First-principles data

m-hafnium(IV) oxide, Nb replacing Hf adjacent to a vacancy on the O sublattice (NbHf–VO), charge +2, spin 1/2, on the O site with 3 Hf at a mean 2.08 Å, about C1 symmetry, nucleus: O with 1 Nb at 2.02 Å and 3 Hf at 2.17 to 2.30 Å, 2.02 Å from the atom with the most spin; HSE06; isotropic ¹⁷O hyperfine constant A_iso: -8.41 MHz; ¹⁷O anisotropic hfi parameter (A∥ − a)/2: -3.52 MHz; nuclear quadrupole coupling constant of ¹⁷O: 1.51 MHz; EFG asymmetry parameter η: 0.88; Voronoi spin population of the atom: 0.024 electrons; site-projected net spin of s character (PAW sphere): 0.001 electrons